Calculated properties

Q: What does r2SCAN+U give for Ni2CoTeO6 in R3?
A: The Pugh ratio (K/G) is 2.30, the longitudinal acoustic velocity is 6.66 km/s, the transverse speed of sound is 3.49 km/s, the mean sound velocity v_m is 3.90 km/s, the Debye temperature is 530 K and the κ_ph,min is 1.6 W/m·K.

Q: What does r2SCAN+rVV10 give for C24H18BrCo2KO8 in P-1?
A: The Pugh ratio (K/G) is 2.24, the longitudinal acoustic velocity is 3.71 km/s, the transverse speed of sound is 1.96 km/s, the mean sound velocity v_m is 2.19 km/s, the Debye temperature is 303 K and the κ_ph,min is 0.91 W/m·K.